{"formula": "amorphous La65Al35 oxide", "xc": "r2SCAN+rVV10", "remark": "a learned potential made the glass", "ρ [g/cc]": 5.393, "tensile modulus [GPa]": 87.4, "average number of nearest neighbors per cation": 5.86, "bond length (mean) [Å]": 2.311, "energy of formation ΔEf [eV atom⁻¹]": -3.56}
{"formula": "a-WZnAl (atomic ratio W:Zn:Al = 49:29:22)", "xc": "r²SCAN", "remark": "a learned potential made the glass", "ρ [g/cc]": 12.37, "mean coordination number": 12.2, "bond length (mean) [Å]": 2.781, "energy of formation ΔEf [eV atom⁻¹]": 0.249}